Within r2SCAN+D3(BJ)-ATM, a (0001) slab of hexagonal Mg$_{3}$YSc$_{3}$ (space group P6$_{3}$/m, No. 176) (5.2 Å thin film) is found to have a near-Fermi-level density of states (DOS, window half-width ≈ 0.2 eV) of 1.876 states/eV per atom.
Within DFT-HSE06, a (100) film of CaMgPd (about 14 Å thick, with Sn for the outermost Mg) (remark: doubtful) is found to have a near-Fermi-level density of states (DOS, window half-width ≈ 0.2 eV) of 0.370 states/eV per atom.